When Sn2ZnCdAs4 (I-4) (T/K = 300) is calculated with r²SCAN+rVV10, the lattice thermal conductivity κL in the a direction is 10 W m⁻¹ K⁻¹, the κL,b is 10 W m⁻¹ K⁻¹ and the lattice thermal conductivity κl in the c direction is 10 W m⁻¹ K⁻¹.
When HfCs2Ge3O9 (P63/m) (T/K = 300) is calculated with r2SCAN, the phonon frequency at 50% of cumulative κ_lat (grain size 100 nm) is 45 cm^-1 and the phonon frequency at 90% of cumulative κ_lat (grain size 100 nm) is 253 cm^-1.
We ran r2SCAN on Au2BaGeS4 (C2221) (T/K = 600) and found that its phonon frequency at 50% of cumulative κ_lat (grain size 100 nm) is 32 cm^-1 and its phonon frequency at 90% of cumulative κ_lat (grain size 100 nm) is 74 cm^-1.
When FeB-type zirconium monogermanide (T/K = 300) is calculated with r2SCAN (remark: metallic, and in good metals electrons carry most of the heat; the lattice part leaves out scattering by electrons, so may be too high), the carrier thermal conductivity at 300 K according to the Wiedemann–Franz law is 27 W m⁻¹ K⁻¹, the lattice component of thermal conductivity (κl) is 18 W m⁻¹ K⁻¹, the isotope-pure lattice thermal conductivity (LTC) is 20 W m⁻¹ K⁻¹, the polycrystalline lattice thermal conductivity (100 nm grain size) is 12 W m⁻¹ K⁻¹, the lattice thermal diffusivity is 8.6 mm²/s, the isochoric heat capacity per unit volume is 2.07 MJ/(m³ K) and the Cv-weighted anharmonic phonon linewidth as % of frequency is 0.44.
When Ge2As2Te5 (P-3m1) is calculated with r²SCAN+rVV10 (remark: has imaginary modes; without LO-TO splitting), the highest optical phonon frequency at Γ is 193 cm^-1.
When In2TeS5 (P1) is calculated with r²SCAN+rVV10, the average on-site force constant of In is 147 N/m, the average on-site force constant of Te is 179 N/m and the average on-site force constant of S is 118 N/m.
When SnCaSr2Se4 (P2/m) is calculated with r²SCAN+rVV10, the vib. free energy (50 K) is 21 meV per atom, the vib. free energy (100 K) is 15 meV per atom, the vib. free energy (200 K) is -10 meV per atom, the vib. free energy (298 K) is -47 meV per atom, the vib. free energy (600 K) is -205 meV per atom and the vib. free energy (1000 K) is -475 meV per atom.
When holes in antiperovskite PbSc3B is calculated with r²SCAN + SOC (remark: The undoped crystal's own electrons and holes change the coefficient by 10 μV/K or more up to 10²¹ per cm³ at 300 K, up to 10²¹ at 600 K and up to 10²¹ at 900 K, and the second set's often at heavier doping and lower temperature too. Those values hang on the overlap, and on giving electrons and holes the same relaxation time. r2SCAN can close a real gap. HSE06 gives these bands no gap), the thermopower S with 1e+18 carriers/cm³ at 300 K is 40 uV/K, the thermopower S with 1e+19 carriers/cm³ at 300 K is 40 uV/K, the thermopower S with 1e+20 carriers/cm³ at 300 K is 42 uV/K and the thermopower S with 1e+21 carriers/cm³ at 300 K is 33 uV/K.
When electrons in Sn2Al2Sr3 (Immm) is calculated with HSE06 + SOC, the thermopower S with 1e+18 carriers/cm³ at 300 K is -2 uV/K, the thermopower S with 1e+19 carriers/cm³ at 300 K is -2 uV/K, the thermopower S with 1e+20 carriers/cm³ at 300 K is -1 uV/K and the thermopower S with 1e+21 carriers/cm³ at 300 K is 0 uV/K.
When Mg5Te4S (P3m1) is calculated with r²SCAN+rVV10 and r²SCAN, the maximum TSM electromechanical coupling k² is 5.2 %, the highest e31,f under substrate clamping is 0.32 C/m2 and the (e31,f²/ε)_max is 1.4 GPa.
When Ca2Pd2Ge (Fdd2) is calculated with r²SCAN + SOC (remark: The undoped crystal's own electrons and holes change the coefficient by 10 μV/K or more up to 10²⁰ per cm³ at 300 K, up to 10²¹ at 600 K and up to 10²¹ at 900 K, and the second set's often at heavier doping and lower temperature too. Those values, of which some even have their sign reversed, hang on the overlap, and on giving electrons and holes the same relaxation time. HSE06 gives these bands no gap), the intrinsic thermopower at 300 K is -12 uV/K, the intrinsic thermopower at 600 K is -9 uV/K and the intrinsic thermopower at 900 K is -1 uV/K.
We ran HSE06 + SOC on TiInCuS4 (Imma) and found that its intrinsic Seebeck coefficient along the c axis at 300 K is 178 uV/K, its intrinsic Seebeck coefficient along the c axis at 600 K is 202 uV/K and its intrinsic Seebeck coefficient along the c axis at 900 K is 207 uV/K.
We ran r²SCAN+rVV10 on tungsten ditelluride (P-6m2) (T/K = 300) and found that its phonon frequency at which cumulative κ_lat reaches 50% of the total is 46 cm^-1 and its phonon frequency at which cumulative κ_lat reaches 90% of the total is 79 cm^-1.
When electrons in Bi3Mg2Sb3O14 (R-3m) is calculated with r²SCAN + SOC, the maximum power factor divided by relaxation time at 300 K with a Seebeck coefficient magnitude of at least 100 μV/K is 3.7 ×10¹⁰ W/(m K² s).
When GaAgGeO4 (I-4) (T/K = 300) is calculated with r2SCAN, the phonon frequency at 50% of cumulative κ_lat (grain size 100 nm) is 55 cm^-1 and the phonon frequency at 90% of cumulative κ_lat (grain size 100 nm) is 183 cm^-1.
When TiAlCuS4 (Imma) is calculated with r2SCAN (remark: may be too low, without LO-TO splitting), the maximum phonon frequency is 434 cm^-1.